Compound & Symmetry & System & Theory & Remark & Result \\
\hline
diamond cubic Si & Fd-3m & Pt on Si's site next to interstitial O, in its lowest form at each charge & HSE06 & a charge isn't stable at this strain & change in formation energy at -2% biaxial strain in the (001) plane in the most favourable orientation (charge +1, Fermi level at the valence band top) 103 meV; change in formation energy at +2% biaxial strain in the (001) plane in the most favourable orientation (charge +1, Fermi level at the valence band top) -83 meV; change in formation energy at -1% strain under uniaxial stress along [110] in the most favourable orientation (charge +1, Fermi level at the valence band top) 25 meV \\
zinc blende gallium arsenide & - & V_Ga–Si_As pair, in its lowest form at each charge & HSE06 & it may have changed its form & change in formation energy at -2% biaxial strain in the (001) plane in the most favourable orientation (charge -2, Fermi level at the valence band top) -466 meV \\